DFT results

We ran TASK on r2SCAN+rVV10 geometries on WSe2 (2H polytype, P63/mmc) containing 6.7×10²⁰ F atoms per cm³ on 2.08% of its Se lattice sites (bulk layered material, dopants in the neutral charge state, periodically repeated, pristine-host r2SCAN+rVV10 cell, Cs (m) point symmetry at the dopant site, without SOC) (remark: not checked against measurements; another form is close in energy, and other methods may prefer it; one dopant per cell can't show mixed charge states) and found that its number of free carriers per dopant in the host's bands is 0.00.

When a Ga atom (with a share of the trapped electrons; neighbours O at 1.92, 1.95, 2.00 and 2.01 Å; nearest metal Ga at 2.53 Å; 1.65 Å from the defect) at an O vacancy (charge 0; the missing O was bonded to 3 Ga; nearest metals Ga at 1.5 Å, Ga at 1.6 Å, Ga at 2.3 Å, Ga at 3.4 Å and Ga at 3.4 Å) in amorphous Ga-Zn oxide (Ga:Zn = 5:1) is calculated with LAK on r2SCAN geometries (remark: such values missed their lab check; a learned potential made the glass), the quadrupole coupling C_Q of ⁷¹Ga is -18.7 MHz and the field-gradient asymmetry η is 0.43.

We ran harmonic transition-state theory on optB88-vdW//rev-vdW-DF2 on the reaction Al(acac)I2* → Al(acac)I* + I* on Al/Cu-terminated η2-CuAl(001) (axes b < c < a) (acac: acetylacetonate) (remark: the same calculation in rev-vdW-DF2 missed its lab check on barriers) and found that its log10 of the forward rate constant in s⁻¹ (200 °C) is 11.7, its log10 of the forward rate constant in s⁻¹ (300 °C) is 11.8, its log10 of the forward rate constant in s⁻¹ (400 °C) is 11.9, its log10 of the backward rate constant in s⁻¹ (300 °C, per site at unit coverages) is 5.8 and its log10 of the reaction probability per collision from the gas (300 °C) is 0.0.

When an N atom (in C4H13N2OSi; bonded to 2 C and Si; one of 2 alike) of the adsorbed product of the step O-SiH(NMe2)2* + H2O2 → O-Si(NMe2)2(OH)* + H2O (earlier: SiH(NMe2)3 binds at O-H and loses NMe2 as HNMe2) on α-cristobalite SiO2(101) with 4.9 single silanols per nm² (coverage 0.61 per nm²) is calculated with PBEsol ΔSCF on r2SCAN+rVV10 geometries (remark: not checked against measurements; the product may have lower forms), the core-level N 1s binding-energy shift (relative to N bonded to 2 C and Si in gaseous SiH(NMe2)3) is 0.51 eV.

When Ni on Hf's site in HfSiO4 in I41/amd (charge -1, spin 3/2, about Cs symmetry, nucleus: Hf with 8 O at 2.10 to 2.29 Å, 3.5 Å from the atom with the most spin, mean of 2 alike) is calculated with PBEsol on HSE06 geometries, the net spin on the atom (in its Voronoi cell) is 0.003 electrons.

When Br substituting for one Si atom at a depth of 3.8 Å in Co/Si-terminated CoSi2(110) is calculated with rev-vdW-DF2, the height of Br above the clean surface's top atoms is -3.73 Å, the displacement of Br from the lattice site is 0.12 Å, the distance from Br to the nearest Co is 2.37 Å, the distance from Br to the nearest Si is 2.75 Å, the Bader charge of Br is -0.30 e and the largest displacement of a host atom is 0.22 Å.

We ran r²SCAN on a Ga atom (bonded to 6 O at 1.87 to 2.22 Å) in Ga2O3 in the amorphous state (pristine, quenched model 8) (remark: such values missed their lab check; a learned potential made the glass) and found that its quadrupole coupling C_Q of ⁷¹Ga is 9.0 MHz and its field-gradient asymmetry η is 0.84.

When atomic O on the Si-terminated C49-TiSi2(021) surface (axes a < c < b, 1.2 O atoms/nm², most stable site) is calculated with rev-vdW-DF2 (remark: the real surface would probably be partly covered by its own adatoms), the vibrational frequency of O in the fixed host (lowest of three modes) is 302 cm⁻¹, the vibrational frequency of O in the fixed host (middle of three modes) is 339 cm⁻¹ and the vibrational frequency of O in the fixed host (highest of three modes) is 587 cm⁻¹.